First-principles data

Task: estimate the PBE result for a slab cut parallel to the (001) plane of Pt (about 10 Å thick, with Cu for the outermost Pt).
Answer: ⟨d$_{NN}$⟩ 2.642 angstrom, distance between the outermost atomic planes 7.383 angstrom and d$_{NN}$ between a substituted site and the rest of the film 2.601 angstrom

Task: estimate the PBE result for the (10-10) facet of CoAl$_2$ [P-3m1] (7.1 Å film).
Answer: ⟨d$_{NN}$⟩ 2.531 angstrom, distance between the top and bottom atomic planes of the slab 6.249 angstrom and separation of the closest pair of atoms 2.389 angstrom